Calculated properties

We ran r²SCAN+rVV10 on a top Ti atom (originally bonded to 5 O) carrying 3 HCOO (the surface has 3 H on its O atoms) on clean (101) surface of anatase TiO2 (1.55 nm² cell) (remark: a state may be metastable) and found that its Bader charge of the Ti atom is 2.37 e, its total Bader charge of the ligands is -2.04 e, its outward displacement of the Ti atom is 0.33 Å, its length of the Ti atom's shortest bond to the surface is 1.91 Å and its number of the Ti atom's remaining bonds to the surface is 4.